Simulation summary

With a mean-field microkinetic model on RPBE//rev-vdW-DF2 (worse than guessing on published processes), we obtain for Ti(CH3)Cl3/SiH3N(CH3)2 thermal ALD of Ti5Si3 (Ti(CH3)Cl3 dosed first) on Si/Ti-terminated Ti5Si3(0001) (doses: 10 Pa for 2 s then 100 Pa for 10 s, with 5 s purges) (remark: this model missed its lab check; growth from the precursor alone may be false; the model has no sink for the precursor's carbon, so any that stays limits growth; saturation is unsure, as dense layers rebuild the surface; no growth of Ti5Si3, with solid SiC favoured; that may be false, as this functional puts deposition too far uphill) a net Si GPC at 400 °C of 0.00 atoms/nm² and a net Ti GPC at 400 °C of 0.00 atoms/nm². With a mean-field microkinetic model on r2SCAN+rVV10//rev-vdW-DF2 (worse than guessing on published processes), we obtain for AB-type thermal ALD of TiSi (A = Ti(C6H6)2, B = SiH4) on Si-terminated TiSi(210) (lattice constants b < c < a) (doses: 10 Pa for 2 s then 100 Pa for 10 s, with 5 s purges) (remark: this model missed its lab check; the model has no sink for the precursor's carbon, so any that stays limits growth; no growth of TiSi, with solid SiC favoured; that may be false, as this functional puts deposition too far uphill) a net Si GPC at 400 °C of 0.00 atoms/nm² and a net Ti GPC at 400 °C of 0.00 atoms/nm².